compound, space group, system, functional, remark, result, measured
cubic InAu2Ca, "Fm-3m, No. 225", -, PET-OMAD-S (machine-learned potential), -, lowest zone-center optical phonon frequency (negative if imaginary) 53.74 cm-1, -
tetragonal TiZrBa2O6, "P4/mmm, No. 123", "biaxial ε_∥ = -1%, (110) plane", rigid-ion Morse (force field), -, energy relative to the unstrained structure 2.660 meV atom⁻¹; average of the two in-plane principal stresses (tension taken as positive) -3.167 GPa, -
tetragonal AuCuAg, "I4mm, No. 107", using the AgCuIn cell parameters, PBE, -, DOS within ~0.2 eV of E_F 0.300 states/eV per atom; average v_F 10.77 10⁵ m/s, -
hexagonal AlScIn2O6, "P-6m2, No. 187", -, r2SCAN, doubtful: it includes the strain energy of another functional's geometry, ΔH_f -2.67 eV/atom, -
rhombohedral Al2GaInO6, "R3, No. 146", -, SCAN, -, theoretical E_gap 3.84 eV, -
orthorhombic TiAg2BaSe4, "I222, No. 23", "biaxial ε_∥ = +1%, (001) plane", PBEsol, -, a-axis length 6.680 Å; unit cell dimension b 7.563 Å; c 8.307 Å; density 5.673 g/cm3; ⟨d_NN⟩ 2.558 Å; smallest first-neighbour distance of selenium 2.403 Å, -
CrN, P63mc, -, SevenNet-l3i5 (machine-learned potential), -, ΔH_f -0.58 eV/atom, CrN (Fm-3m): formation enthalpy -29.8 kcal/mol (298 K)
In8Te4Se3S, -, "two-dimensional crystal, under an in-plane biaxial strain of +3%", PBE0@PBE, doubtful, ionization energy 6.16 eV, -
monoclinic WNbAsP3, "Cm, No. 8", P = 4 GPa, PBEsol, -, mean atomic volume 15.2 A^3/atom, -
orthorhombic CoFeF4, "Cmmm, No. 65", -1.6% uniaxial strain parallel to [010], SevenNet-0 (machine-learned potential), without LO-TO splitting, highest Γ-point phonon frequency 458 cm-1, -
trigonal Ga6PN5, "P31m, No. 157", "(0001)-plane biaxial strain: +1.5%, cell clamped out of plane", PBEsol, without LO-TO splitting, highest Γ-point phonon frequency 620 cm-1, -
SnTiS4, -, "two-dimensional crystal, under an in-plane biaxial strain of +1%", PBE, -, ionization energy 6.47 eV, -